First-principles data

- CrMoN2 (Pmm2): PBEsol density 8.189 g/cm³, mean distance to the nearest neighbour 2.076 Å, lattice constant a 2.708 Å, lattice constant b 2.767 Å, lattice constant c 4.763 Å, mean distance from the Cr site to its 6 nearest neighbours 2.065 Å
- trigonal Sc3C2I (P-3m1, trigonal): r2SCAN density 4.618 g/cm³, mean distance to the nearest neighbour 2.438 Å, lattice constant a 3.509 Å, lattice constant c 9.637 Å, mean distance from the I site to its 6 nearest neighbours 3.138 Å
- trigonal GaAl2As2Sb (P3m1, trigonal): LDA density 4.480 g/cm³, mean distance to the nearest neighbour 2.472 Å, lattice constant a 4.097 Å, lattice constant c 10.08 Å, mean distance from the As site to its 4 nearest neighbours 2.474 Å
- W2Se3Te (Pmc21): PBE+D3(BJ) density 9.632 g/cm³, mean distance to the nearest neighbour 2.567 Å, lattice constant a 3.335 Å, lattice constant b 5.764 Å, lattice constant c 13.13 Å
- orthorhombic AuMn2VO4 (Pmmm, orthorhombic): LDA density 8.099 g/cm³, mean distance to the nearest neighbour 2.001 Å, lattice constant a 2.901 Å, lattice constant b 3.994 Å, lattice constant c 7.462 Å, mean distance from the V site to its 6 nearest neighbours 1.961 Å
- rhombohedral CrVPt2Cd2 (R3m, rhombohedral): PBE (remark: not the ground state) density 9.835 g/cm³, mean distance to the nearest neighbour 2.667 Å, lattice constant a 4.425 Å, lattice constant c 21.45 Å, mean distance from the V site to its 10 nearest neighbours 2.952 Å
- rhombohedral Li4TaIr3O8 (R-3m, rhombohedral): PBEsol density 9.648 g/cm³, mean distance to the nearest neighbour 2.068 Å, lattice constant a 6.015 Å, lattice constant c 15.05 Å, mean distance from the Ir site to its 6 nearest neighbours 2.168 Å
- Pb2GeSn (P3m1): PBE density 6.844 g/cm³, mean distance to the nearest neighbour 2.792 Å, lattice constant a 4.673 Å, lattice constant c 7.773 Å, mean distance from the Pb site to its 4 nearest neighbours 2.926 Å
- orthorhombic WPtO4 (Cmmm, orthorhombic): PBEsol density 10.87 g/cm³, mean distance to the nearest neighbour 1.966 Å, lattice constant a 6.588 Å, lattice constant b 6.805 Å, lattice constant c 3.018 Å, mean distance from the W site to its 6 nearest neighbours 1.976 Å
- Cu3Au-type PdCu3: PBEsol density 10.12 g/cm³, mean distance to the nearest neighbour 2.583 Å, lattice constant a 3.653 Å, mean distance from the Pd site to its 12 nearest neighbours 2.583 Å [expt.: a = 3.65 Å (L1_2)]
- NaSbF4 (R-3m): PBE density 4.110 g/cm³, mean distance to the nearest neighbour 2.305 Å, lattice constant a 4.056 Å, lattice constant c 18.78 Å, mean distance from the Sb site to its 8 nearest neighbours 2.344 Å [expt.: NaSbF4 (P21/c): density 3.85 g/cm³ (calculated from measured unit cell, X-ray cell)]
- cubic CuPtMn2 (F-43m, cubic): PBEsol (remark: not the ground state) density 11.57 g/cm³, mean distance to the nearest neighbour 2.580 Å, lattice constant a 5.958 Å, mean distance from the Cu site to its 8 nearest neighbours 2.580 Å
- tetragonal MgLiBi (P4/nmm, tetragonal): PBEsol density 5.868 g/cm³, mean distance to the nearest neighbour 2.883 Å, lattice constant a 4.317 Å, lattice constant c 7.294 Å, mean distance from the Li site to its 12 nearest neighbours 3.071 Å
- rock-salt CsBr (Fm-3m): PBEsol density 3.789 g/cm³, mean distance to the nearest neighbour 3.599 Å, lattice constant a 7.199 Å, shortest distance from Cs to another atom 3.599 Å [expt.: a = 7.23 Å (β, rock-salt); CsBr (CsCl type, Pm-3m): density 4.43 g/cm³]
- Fe2Ag4GaSi (R-3m): PBE density 8.370 g/cm³, mean distance to the nearest neighbour 2.724 Å, lattice constant a 4.484 Å, lattice constant c 21.91 Å, mean distance from the Fe site to its 8 nearest neighbours 2.744 Å
- Cs5Cl3Br2 (Immm): PBEsol density 3.570 g/cm³, mean distance to the nearest neighbour 3.467 Å, lattice constant a 4.952 Å, lattice constant b 7.036 Å, lattice constant c 24.85 Å, mean distance from the Cs site to its 6 nearest neighbours 3.512 Å
- tetragonal CuGaSi (P4/nmm, tetragonal): PBE density 5.481 g/cm³, mean distance to the nearest neighbour 2.495 Å
- tetragonal ordered KCdCl1.5I1.5 (P-4m2, tetragonal): PBE density 3.392 g/cm³, mean distance to the nearest neighbour 2.940 Å, lattice constant a 5.038 Å, lattice constant c 15.24 Å, mean distance from the K site to its 12 nearest neighbours 4.046 Å
- orthorhombic ZnSnPSb (I2_12_12_1, orthorhombic): PBEsol density 5.303 g/cm³, mean distance to the nearest neighbour 2.489 Å, lattice constant a 5.907 Å, lattice constant b 5.943 Å, lattice constant c 12.02 Å, mean distance from the Sb site to its 4 nearest neighbours 2.695 Å
- tetragonal Ti2CuAl (P4/mmm, tetragonal): PBE density 5.050 g/cm³, mean distance to the nearest neighbour 2.756 Å, lattice constant a 3.897 Å, lattice constant c 4.032 Å, mean distance from the Ti site to its 12 nearest neighbours 2.788 Å
- monoclinic In3Li5O4 (C2/m, monoclinic): PBEsol density 4.623 g/cm³, mean distance to the nearest neighbour 1.989 Å, lattice constant a 9.247 Å, lattice constant b 6.475 Å, lattice constant c 5.962 Å, β of the conventional cell 116.9 °
- tetragonal TiTaMoCo9 (P4mm, tetragonal): PBEsol density 10.59 g/cm³, mean distance to the nearest neighbour 2.483 Å, lattice constant a 3.551 Å, lattice constant c 10.64 Å, mean distance from the Mo site to its 12 nearest neighbours 2.492 Å
- trigonal TiAl2NbCo8 (P3m1, trigonal): PBEsol density 7.872 g/cm³, mean distance to the nearest neighbour 2.415 Å, lattice constant a 4.627 Å, lattice constant c 7.580 Å, mean distance from the Al site to its 16 nearest neighbours 2.743 Å
- trigonal YGaAlN3 (P3m1, trigonal): PBEsol density 4.817 g/cm³, mean distance to the nearest neighbour 1.973 Å, lattice constant a 3.304 Å, lattice constant c 8.302 Å, mean distance from the Y site to its 4 nearest neighbours 2.179 Å
- hexagonal GeTiO4 (P-6m2, hexagonal): PBEsol density 2.227 g/cm³, mean distance to the nearest neighbour 1.761 Å, lattice constant a 5.808 Å, lattice constant c 9.418 Å, mean distance from the Ti site to its 4 nearest neighbours 1.799 Å
- trigonal CdMg2O3 (P3m1, trigonal): PBE density 4.220 g/cm³, mean distance to the nearest neighbour 2.019 Å, lattice constant a 3.357 Å, lattice constant c 8.429 Å, mean distance from the Mg site to its 4 nearest neighbours 2.020 Å
- trigonal ScLuO3 (P3m1, trigonal): PBE density 7.404 g/cm³, mean distance to the nearest neighbour 2.159 Å, lattice constant a 3.484 Å, lattice constant c 5.715 Å, mean distance from the Sc site to its 7 nearest neighbours 2.270 Å
- orthorhombic CoPdB (Ima2, orthorhombic): PBEsol density 9.725 g/cm³, mean distance to the nearest neighbour 2.105 Å, lattice constant a 4.448 Å, lattice constant b 5.253 Å, lattice constant c 5.149 Å, mean distance from the Pd site to its 15 nearest neighbours 2.592 Å
- cubic MoOs2Al (Fm-3m, cubic): PBEsol density 14.78 g/cm³, mean distance to the nearest neighbour 2.638 Å, lattice constant a 6.093 Å, mean distance from the Mo site to its 8 nearest neighbours 2.638 Å
- Ba3RuTi2O9 (P4/mmm): PBE density 6.413 g/cm³, mean distance to the nearest neighbour 2.168 Å, lattice constant a 4.013 Å, lattice constant c 12.11 Å, mean distance from the Ru site to its 6 nearest neighbours 2.021 Å
- rhombohedral NiPt (R-3m, rhombohedral): PBE density 15.53 g/cm³, mean distance to the nearest neighbour 2.641 Å, lattice constant a 2.715 Å, lattice constant c 12.75 Å, shortest distance from Pt to another atom 2.641 Å
- simple cubic Bi (Pm-3m), started as P21/m: PBE density 9.856 g/cm³, mean distance to the nearest neighbour 3.278 Å, lattice constant a 3.278 Å, shortest distance from Bi to another atom 3.278 Å [expt.: Bi (native bismuth, R-3m): density 9.8 g/cm³]